The band of the bend of OH bonded to Hf (mixed with the torsion of OH bonded to Si; the higher in wavenumber of 2 such; one mode per cell) at the reacting site after the step O-Hf(C5H5)(OH)2* + H2O → O-Hf(OH)3* + CpH (earlier: HfCp(NMe2)3 binds at O-H and loses NMe2 as HNMe2, then H2O replaces the grafted group's NMe2 with OH, releasing HNMe2 (twice)) on hydroxylated (101) face of α-cristobalite SiO2 with 4.9 OH nm⁻² present as single silanols (cell area 1.6 nm²) was studied in DFT (PBEsol) (remark: not checked against measurements; the product may have lower forms; less sure, as it couples to atoms that were held; rough, from few k-points), where its IR band intensity per simulation cell (sum over both field directions parallel to the surface) equals 110 km/mol.

Within rev-vdW-DF2, the band of the antisymmetric N-H stretch of weakly hydrogen-bonded NH2 bonded to Si (one mode per cell) at the reacting site after the step N-H* + Si(nPr)(OMe)3 → N-Si(nPr)(OMe)2* + MeOH on β-Si3N4(0001) with 6.0 NH2 and 6.0 NH per nm² (1.5 nm² cell) (remark: not checked against measurements; the product may have lower forms) is found to have an IIR per cell (E ⊥ surface) of 6.5 km/mol.

Within DFT (PBEsol), the band of the symmetric Mo-O stretch of O bonded to Mo (one mode per cell) at the reacting site after the step Si-H* + MoO2Cl2 → Si-MoO2Cl* + HCl on Si(110):H with one H on every atop site (cell area 1.3 nm²) (remark: not checked against measurements; another conformer than in r2SCAN+rVV10; a dipole slope is far from the other methods'; the product may have lower forms; rough, from few k-points) is found to have an IR band intensity per simulation cell (sum over both field directions parallel to the surface) of 220 km/mol.